According to HISS+SOC, Bi₂Na₂O₂SSe (space group No. 99) has a theoretical min. direct gap of 2.157 eV.